cubic Y2O3 (Ia-3), Na on Y's site, on the 8a site with 6 O neighbours at a mean 2.28 Å, in the growth that favours it most, with chemical potentials relative to the elements of -1.98 eV for Na and -8.04 eV for Y | r2SCAN with HSE06 band edges + a polaron self-interaction correction (remark: not checked against measurements) | formation energy with Fermi level at valence band top (charge -1): 4.54 eV
clean TiN(100) surface, reaction [C6H5S]* + Ru(tmm)(CO)3 → [C6H5S]Ru(tmm)(CO)2* + CO (Ru(tmm)(CO)3 = tricarbonyl(trimethylenemethane)ruthenium) at a full inhibitor layer of benzenethiol (bound by PhSH → C6H5S* + ½ H2; 2.8 per nm²), 1.78 nm² cell | r2SCAN+rVV10 (remark: not checked against measurements) | reaction energy (from the separated reactants to the adsorbed products): 0.10 eV
B on N's site beside a vacancy of N in free-standing monolayer h-BN | r2SCAN+rVV10 (remark: such values missed their lab check) | transition level above valence band (+1/0): 0.61 eV | transition level relative to the vacuum level (+1/0): -5.43 eV | transition level above valence band (0/-1): 3.49 eV | transition level relative to the vacuum level (0/-1): -2.55 eV
wurtzite AlN with Mg on 16.7% of the cation sites and Ti on 16.7% of the cation sites, (0001) film at +3% biaxial strain, one quasi-random Al32Mg8Ti8N48 cell | r2SCAN+rVV10 | mean Born effective charge of Al (perpendicular to c): 2.65 e | mean Born effective charge of Al (along c): 2.86 e | mean Born effective charge of Mg (perpendicular to c): 1.86 e | mean Born effective charge of Mg (along c): 2.12 e | mean Born effective charge of Ti (perpendicular to c): 3.44 e | mean Born effective charge of Ti (along c): 3.91 e
cubic zinc-blende (F-43m) AlN with 6.25% O on the anion sublattice and compensating cation vacancies on 2.08% of cation sites, stress-free, Al47N45O3 cell | r²SCAN (remark: not checked against measurements) | energy relative to the wurtzite phase: 51.5 meV per formula unit
excess Mo atom in non-crystalline Ta2O5, charge +5, mean over cells | r²SCAN (remark: a learned potential made the glass; a saddle is unconfirmed) | Bader charge of Mo (at the transition state of migration): 2.49 e | net spin moment (at the transition state of migration): 1 μB | distance from Mo to its nearest atom (at the transition state of migration): 1.71 Å | strain energy of the glass (at the transition state of migration): 12.74 eV
fluorite-type CoSi2 (#225), substitutional Al impurity at the Si site | RPBE (remark: not checked against measurements) | relaxation volume: 3.4 Å³ | slope of the formation energy with tensile biaxial strain in the (001) plane: -27 meV/% | slope of the formation energy with tensile strain under uniaxial stress along [100]: -8 meV/%
rutile TiO2 with 2 Ti replaced by Al and 1 oxygen vacancy in a supercell of 8 formula units, lowest arrangement found, (110) film clamped to the lattice of RuO2, space group Cm, the ideal rutile cell's axes a ≤ b, single domain at 0 K and fixed strain | r2SCAN+rVV10 with PBEsol's Born charges and ε∞ (remark: this method missed its lab check; the cell is polar, so this may be a frozen ferroelectric's response; undoped rutile TiO2 comes out much too soft) | permittivity between fields of ±1 MV/cm (normal to the film): 31.8 | polarization induced by 1 MV/cm (normal to the film, in the stiffer sense): 2.62 μC/cm² | energy density stored at 1 MV/cm (normal to the film, in the stiffer sense): 1.29 J/cm³
OH-terminated amorphous HfO2 (6.7 OH nm⁻²), Mo(CO)6 adsorbed, 1.19 nm² cell | r2SCAN+rVV10 (remark: one patch of a glass that a learned potential made) | shortest distance from the molecule's O to the surface's H: 2.15 Å | net Bader charge of the adsorbed molecule: -0.03 e
isolated neutral Ni–Hf diatomic system, lowest electronic state found, relative to the separate atoms | scalar-relativistic CCSD(T) (remark: not checked against measurements) | interaction energy (0.3 Å apart): 10960.5 eV | interaction energy (0.35 Å apart): 7230.7 eV | interaction energy (0.8 Å apart): 383.8 eV
gas-phase reaction Cu(dmap)2 → Cu(dmap) + dmap, dmap: 1-dimethylamino-2-propoxide | a collision-limit estimate on r2SCAN-D4//PBE0-D3(BJ) with Lindemann falloff (remark: not checked against measurements) | log10 of an upper bound on the rate constant in s⁻¹ (300 °C, in 100 Pa of N2): -11.5
Ru(0001) surface with a 1/4 ML p(2×2) oxygen adlayer in hcp hollow sites, reacted MeSO3H (split into CH3O3S (on Ru) and H (on O)), coverage 0.99 per nm² | r2SCAN on r2SCAN+rVV10 geometries (remark: other products may be lower) | work function with the adsorbate: 3.98 eV
Al0.83Sc0.17N (wurtzite), Lu content 12.5% of cation sites, stress-free, one quasi-random Al34Sc8Lu6N48 cell | r2SCAN+rVV10 | static permittivity perpendicular to c (at fixed strain): 9.18 | static permittivity along c (at fixed strain): 12.34
the reaction C2H5* → CH3* + CH2* on Ni/Si-terminated NiSi(111) | r2SCAN+rVV10//rev-vdW-DF2 (remark: not checked against measurements) | reaction energy (each species adsorbed separately): -0.50 eV
reaction RhCl3* + H* → RhCl2* + HCl* on the Rh(111) surface | RPBE//rev-vdW-DF2 (remark: only an estimate, as no saddle converged; the top lies below the separated reactants or products) | activation barrier from the separately adsorbed reactants: 0.98 eV
orthorhombic P1 Re2 (#62), r2SCAN structure, axes b < a < c | PBEsol + Boltzmann transport with a constant mean free path (remark: the same calculation in r2SCAN missed its lab check) | ordinary weak-field Hall coefficient at 295 K (negative if electron-like) (field along a): -1.51 ×10⁻¹⁰ m³/C | ordinary weak-field Hall coefficient at 295 K (negative if electron-like) (field along b): -1.62 ×10⁻¹⁰ m³/C | ordinary weak-field Hall coefficient at 295 K (negative if electron-like) (field along c): 0.756 ×10⁻¹⁰ m³/C | ordinary weak-field Hall coefficient at 295 K (negative if electron-like) (averaged over directions): -0.790 ×10⁻¹⁰ m³/C
a-InGaZnO (In:Ga:Zn = 1:3:6), O atom (neighbours Zn at 1.91 Å (which has 4 O), Zn at 1.98 Å (4 O), Zn at 1.99 Å (4 O), Zn at 2.08 Å (5 O)), defect-free, quenched sample 1, 1 eV broadening, energy scale calibrated to ZnO's measured peak | r2SCAN with half a core hole (remark: such values missed their lab check; a learned potential made the glass) | onset of the O K-edge absorption (where the cross-section reaches 0.25 Mb): 531.83 eV | centroid of the O K-edge absorption (over 528 to 548 eV): 538.70 eV | peak energy of the O K-edge absorption (1st of 2 peaks): 536.0 eV | peak energy of the O K-edge absorption (2nd of 2 peaks): 537.4 eV
TiF4⁻ + H2O⁺ ion-pair channel of gas-phase TiF4(OH2) under electron impact | PBE0-D3(BJ)//ωB97X-D3(BJ) (remark: not checked against measurements) | thermochemical threshold energy at 0 K: 11.27 eV
OH-terminated amorphous InGaZnO4 (6.9 OH nm⁻²), reaction O-H* + Hf(NMe2)4 → O-Hf(NMe2)3* + HNMe2 (Hf(NMe2)4 = tetrakis(dimethylamido)hafnium), 1.16 nm² cell, gas at 10 Pa | transition-state theory on rev-vdW-DF2//r2SCAN+rVV10 (remark: this method missed its lab check on sticking probabilities; a lower path may exist; a lower, reacted state exists; one patch of a glass that a learned potential made; the slab has a lower form) | Arrhenius activation energy of the reaction from the adsorbed state (250 °C): 0.70 eV | log10 of the rate constant of the reaction from the adsorbed state in s⁻¹ (250 °C): 6.7 | log10 of the reverse rate constant in s⁻¹ (250 °C): 5.8 | log10 of the reaction probability per collision (250 °C): 0.0
Si-N bond breaking by F⁻ (aqueous, SiO_xN_y cluster model Si(OSiH3)2(NH2)-NHSiH3), 3 further explicit waters, etchant at 1 mol/L, associative path | B3LYP-D4/C-PCM (remark: this method missed its lab check; ωB97M-V's Si-N barriers are far below those from measured etch rates) | Gibbs energy rise at 25 °C (between the two points that set ωB97M-V's barrier): 105.7 kJ/mol
gaseous Ni(CO)2(PF3)⁺, doublet, cation of: dicarbonyl(trifluorophosphine)nickel | ωB97X-D3(BJ) | Ni-C distance (center to ligand): 1.951 Å | Ni-P distance: 2.265 Å | C-Ni-C angle: 156 degrees | C-Ni-P angle: 102 degrees
isolated neutral Zn–Pt diatomic system, lowest electronic state found, head-on collision, by centre-of-mass energy | scalar-relativistic CCSD(T) (remark: not checked against measurements; lacks spin-orbit coupling, which matters here) | distance of closest approach (at 1 eV): 1.844 Å | distance of closest approach (at 3 eV): 1.751 Å | distance of closest approach (at 10 eV): 1.584 Å | distance of closest approach (at 30 eV): 1.378 Å | distance of closest approach (at 100 eV): 1.122 Å
gas-phase reaction ZnCl2(CO) → ZnCl2 + CO | r2SCAN-D4//PBE0-D3(BJ) (remark: not checked against measurements) | bond dissociation enthalpy at 298 K: 17.9 kJ/mol
the first transition state in the aqueous oxidation of the Si-Ge bond of SiH(SiH3)2-GeH3 (a cluster model of SiGe) by HO2⁻, 3 further explicit waters, etchant at 1 mol/L, multistep oxidation; at this point: Si-O forms | B3LYP-D4/C-PCM | Si-Ge distance (bond to the leaving group): 2.391 Å | magnitude of the imaginary frequency: 80 cm-1 | Si-O distance (forming bond): 2.274 Å | angle between the forming bond and the bond to the leaving group: 85 degrees
gaseous TiCl2(NMe2), name: dichloro(dimethylamido)titanium | PBE0-D3(BJ)//ωB97X-D3(BJ) (remark: not checked against measurements) | vertical ionization energy: 7.77 eV | adiabatic ionization energy: 7.61 eV | vertical electron affinity: 0.78 eV | adiabatic electron affinity: 1.15 eV | anion vertical detachment energy: 1.53 eV
isolated neutral Br–Pb diatomic system, lowest electronic state found, head-on collision, by centre-of-mass energy | scalar-relativistic ωB97M-V (remark: not checked against measurements; lacks spin-orbit coupling, which matters here) | distance of closest approach (at 1 eV): 1.986 Å | distance of closest approach (at 3 eV): 1.906 Å | distance of closest approach (at 10 eV): 1.735 Å | distance of closest approach (at 30 eV): 1.506 Å | distance of closest approach (at 100 eV): 1.216 Å
free-standing θ-Al2O3(001) slab (C2/m) with 6 cation layers, indexed on a 11.8 × 2.9 × 5.6 Å cell, 2×1 cell, with 2 HF taken up on each face per 34 Å² cell | one-shot HSE06 on r2SCAN+rVV10 orbitals and geometries (remark: not checked against measurements) | surface energy (mean of both faces, relative to the crystal and free HF at 0 K): -0.72 J/m² | energy relative to the bulk α (corundum, R-3c) phase and free HF at 0 K: -82.3 meV per cation | energy of the crystal that it was cut from relative to the bulk α (corundum, R-3c) phase: 45.1 meV per cation | energy change from the bare film (per HF taken up, negative if favorable): -3.273 eV
vacant O site near the boundary between non-crystalline Al2O3 and non-crystalline SiO2, 1.2 Å into the amorphous Al2O3 from interface 1, total charge +1, reaction: H in the O vacancy → the vacancy + H on a nearby anion | r²SCAN (remark: one path at one site in one model; an end point may not be fully relaxed; may include a change elsewhere in the stack; only H's modes are counted; not checked against measurements) | zero-point correction to the forward barrier (with hydrogen): -0.052 eV | zero-point correction to the forward barrier (with deuterium): -0.037 eV | zero-point correction to the reverse barrier (with hydrogen): -0.135 eV | zero-point correction to the reverse barrier (with deuterium): -0.095 eV | zero-point correction to the reaction energy (with hydrogen): 0.083 eV | zero-point correction to the reaction energy (with deuterium): 0.059 eV
bare Ir(111) surface, reaction H2 → H* + H*, 1.02 nm² cell, gas at 10 Pa | transition-state theory on r2SCAN+rVV10 (remark: this method missed its lab check on barriers; no saddle was found) | log10 of the reaction probability per collision (250 °C): 0.0
a-InGaZnO (In:Ga:Zn = 2:2:1), In atom (bonded to 7 O; to 6 O without the defect; 2.81 Å from the defect) at interstitial H (charge -1; as a hydroxyl; nearest metals Zn at 2.4 Å, In at 2.7 Å, In at 2.8 Å, Ga at 2.9 Å and In at 3.1 Å) | r²SCAN (remark: not checked against measurements; a learned potential made the glass; metals trap two of the electrons, and in HSE06 such forms are almost never as stable as charge +1; without the cell's charged background, about 0.2 eV higher per unit of positive charge; with the core hole its sign may differ) | initial-state In 1s binding-energy shift (relative to its element's mean in the defect-free film): 0.15 eV | initial-state In 1s binding-energy shift (relative to the same atom without the defect): -0.20 eV
Si(100)-(2×1), with one H on each dimer atom, loss peak (mostly the Si-H stretch of SiH bonded to three Si) in the infrared difference spectrum (after less before, reacting groups only, field normal to the surface, 20 cm-1 line width) of the step Si-H* + HfBr4 → Si-HfBr3* + HBr, 1.2 nm² cell | r2SCAN+rVV10 (remark: the product may have lower forms) | harmonic wavenumber: 2157 cm-1
the aqueous equilibrium [Pb(H2O)6]²⁺ + HPO4²⁻ ⇌ [Pb(HPO4)(H2O)3] + 3 H2O, ligand, in any protonation state: phosphate | r2SCAN-D4/SMD//B3LYP-D4 with no outer waters (remark: the same calculation in ωB97M-V/SMD missed its lab check; the method's mean absolute error on like measurements is 8.8 log units) | log10 of the binding constant at 25 °C: 16.4